Calculated properties

With HSE, we obtain for an O atom (bonded to 4 Al at 1.78 to 2.13 Å; 3.4 Å from the defect's centre; 5.1 Å into the amorphous Al2O3 from the interface at the C face (000-1) of 4H-SiC) at an O vacancy (charge +2; 5.3 Å into the amorphous Al2O3 from the interface at the C face (000-1) of 4H-SiC) in a stack of heterostructure of Al2O3 on 4H-SiC with (0001) substrate orientation (remark: one small model of the interface; includes a wider rearrangement of the stack) a ground-state O partial charge from intrinsic atomic orbitals of -0.87 e.